the reaction Al(CH3CH(CH2)CH3)2(Cp)* → Al(CH3CH(CH2)CH3)(Cp)* + CH3CH(CH2)CH3* on Al-terminated γ-TiAl(110) was studied in RPBE//rev-vdW-DF2 (remark: this method puts whole depositions too far uphill), where its energy change of the surface reaction, each species adsorbed on its own equals -0.81 eV.
Within r²SCAN, the polar Pca2₁ phase of HfO2 with 6.25 cat.% Ca and compensating vacancies on 3.12% of O sites (biaxially strained (+2%) (001) film, one Hf30Ca2O62 special quasi-random supercell, monodomain state, direction 1 the long axis and direction 3 the polar axis, with P measured from fluorite) (remark: not checked against measurements) is found to have an elastic tensor component C44 of 80 GPa, an elastic tensor component C55 of 51 GPa and an elastic tensor component C66 of 89 GPa.
Within PBEsol ΔSCF on r²SCAN+rVV10 geometries, a C atom (in C6H19HfInN3O2; bonded to 3 H and N; 4.9 Å above the adsorbate-free surface's top heavy atom; one of 5 alike) of the adsorbed product of the step In-O-H* + Hf(NMe2)4 → In-O-Hf(NMe2)3* + HNMe2 (earlier: InMe3 binds at O-H and loses Me as CH4, then H2O replaces the grafted group's Me with OH, releasing CH4 (twice)) on low-cristobalite SiO2 (101) facet terminated by single silanols at 4.9/nm² (adsorbed at an areal density of 0.61/nm²) (remark: its lab check passed, but had no case like this; the product may have lower forms) is found to have a C 1s core-level binding energy (CLBE, from the surface's pre-adsorption vacuum level, aligned to one measured peak) of 291.77 eV.
Within r²SCAN+rVV10, an α-In2Se3-structured In2S3 single layer (at +1% biaxial strain, uniform polarization reversal at fixed lattice, at the transition state) (remark: not checked against measurements) is found to have a minimum bond length d(In–S) for In in 4-fold coordination of 2.41 Å, a maximum In-S distance for In with 4 neighbors of 2.54 Å, a minimum bond length d(In–S) for In in 6-fold coordination of 2.52 Å and a maximum In-S distance for In with 6 neighbors of 3.00 Å.
Within r²SCAN+rVV10, one CH4 molecule in hydrogenated amorphous SiC with 42 atomic percent hydrogen (simulated as Si40C44H60) (at the transition state in the bottleneck of one cell, centered 1.1 Å from the nearest atom of the unperturbed glass, shortest contact H···H 1.73 Å) (remark: the glass is a bond-switching model) is found to have a harmonic vibrational frequency of the guest's 7th highest mode with the glass atoms frozen of 1370 1/cm, a harmonic vibrational frequency of the guest's 8th highest mode with the glass atoms frozen of 1340 1/cm, a harmonic vibrational frequency of the guest's 9th highest mode with the glass atoms frozen of 1330 1/cm, a harmonic vibrational frequency of the guest's 10th highest mode with the glass atoms frozen of 740 1/cm, a harmonic vibrational frequency of the guest's 11th highest mode with the glass atoms frozen of 500 1/cm and a harmonic vibrational frequency of the guest's 12th highest mode with the glass atoms frozen of 430 1/cm.
Within r²SCAN, the (11-26) twin boundary of TaN in its WC-type structure (remark: not checked against measurements) is found to have an interfacial work of separation of 4.07 J/m^2.
the reaction NH3* + Br* → NH2* + HBr* on Mo/N-terminated β-Mo2N(001) was studied in harmonic transition-state theory on rev-vdW-DF2 (remark: this method missed its lab check on barriers), where its log10 of the reverse rate coefficient in s⁻¹ per surface site at 300 °C, for unit coverages of the reacting species equals 12.1.
Randomly placed V atoms on Si sites in vanadium disilicide (P6_222) (defect-to-lattice-site ratio 12.2:100, corresponding to 18% of the silicon positions) was studied in GGA-PBEsol, where its mass density equals 5.06 g/cc and its ΔV/V0 vs. the defect-free crystal with equal site count (uncertainty ≥ 0.5 percentage points) equals 1.4 %.
Within HSE06 (relaxed in HSE06), substitutional hydrogen on an oxygen site, H_O, in amorphous indium gallium zinc oxide (In:Ga:Zn = 1:3:6) (remark: a learned potential made the glass; not checked against measurements) is found to have a standard deviation over sites of the reaction energy per H for filling the vacancy from H2 gas, charge state 0 empty and +1 filled, Fermi level at the CBM of 0.28 eV and a standard deviation over sites of the reaction energy per H for filling the vacancy from H2 gas, charge state +2 empty and +1 filled, Fermi level at the CBM of 0.45 eV.
wurtzite Al0.75Sc0.25N with Si on 6.25% of the cation sites and compensating vacancies on 2.08% of the cation sites ((0001) film at 0% biaxial strain, one quasi-random Al32Sc12Si3N48 cell) was studied in GGA-PBEsol (remark: the same calculation in r2SCAN+rVV10 missed its lab check), where its thickness coupling coefficient kt² equals 18.1 %.
the loss of one H atom from adsorbed CCHCHCHCHCC to the Mo(110) surface, leaving CCHCHCCHCC* and H* was studied in r²SCAN+rVV10//rev-vdW-DF2 (remark: the same calculation in rev-vdW-DF2 missed its lab check), where its Ea from the adsorbed reactant equals 0.61 eV.
Within HSE06 on r²SCAN+rVV10 geometries, polar orthorhombic (Pca21) HfO2 with La on 12.5% of the cation sites and Ta on 12.5% of the cation sites (zero pressure, single Hf24La4Ta4O64 SQS realization, uniform (no nucleation or domain walls) switching via Pbcm with through-plane O displacement past the cations) (remark: not checked against measurements; the polar phase is strongly distorted) is found to have a switching barrier Eb of 171.0 meV per formula unit.
polar o-HfO2 with 6.25% of the cations replaced by Ce ((111) film, +3% biaxial strain, Hf30Ce2O64 SQS cell, homogeneous polarization switching with polar and spacer layers interchanged) was studied in HSE06 on r²SCAN+rVV10 geometries, where its calculated band gap (at the transition state) equals 4.07 eV.
Within RPBE-D3//r²SCAN+rVV10, AlMe2(OiPr) adsorbed on Si(100)-(2×1), with one Cl on each dimer atom (coverage 0.85 per nm², reacted: split into AlC4H10OCl (with Cl from the surface, unbound) and CH3 (on Si), 1 Al-C bond opened) (remark: not checked against measurements; counts from the monomer, though the vapour can be largely dimers; other products may be lower) is found to have a reactive adsorption energy from the gas (negative if exothermic) of -1.32 eV.
an isolated pair of neutral Zn and Hg atoms (lowest electronic state found, the interaction energy over the bare nuclei's repulsion) was studied in scalar-relativistic r²SCAN (remark: not checked against measurements), where its V(r)/[Z₁Z₂e²/(4πε₀r)] at a separation of 2.4 Å equals 2.39e-05, its V(r)/[Z₁Z₂e²/(4πε₀r)] at a separation of 2.6 Å equals 5.25e-06 and its V(r)/[Z₁Z₂e²/(4πε₀r)] at a separation of 2.8 Å equals -2.9e-06.
Within r²SCAN+rVV10//rev-vdW-DF2, the loss of one H atom from adsorbed CH2CHCHC to the Ru(0001) surface, leaving CHCHCHC* and H* (remark: the same calculation in rev-vdW-DF2 missed its lab check) is found to have an Ea from the adsorbed reactant of 0.24 eV.